Calculated properties

[PBEsol] La3RuIn in P63/mmc, (10-10) surface, 6.5 Å film: electron work function = 3.11 eV